Computed values

With DFT-LDA, we obtain for MgZr$_{3}$C [Pm-3m, No. 221] a VRH Poisson's ratio of 0.230, a longitudinal sound speed in the polycrystalline material of 6.693 km s⁻¹, a polycrystalline shear wave velocity of 3.962 km s⁻¹ and a θ$_{D}$^el of 493.7 K. With PET-OMat-S (machine-learned potential), we obtain for BaCaZnTe$_{3}$ [Cmcm, No. 63] (shear strain of +4.5% between the [001] and [100] directions) an E$_{strained}$ − E$_{unstrained}$ of 3.707 meV/atom and a shear stress of 0.766 GPa. Calculations on MoNiGa [I4mm, No. 107] (using the TaNiGa cell parameters) with GGA-PBEsol yield a basal-plane ρλ of 8.809 10⁻¹⁶ Ω m² and a ρ × λ parallel to the c axis of 15.06 10⁻¹⁶ Ω m². With HISS, we obtain for Zr$_{6}$GaSi [Pm-3, No. 200] a calculated electronic band gap of 0.00 eV.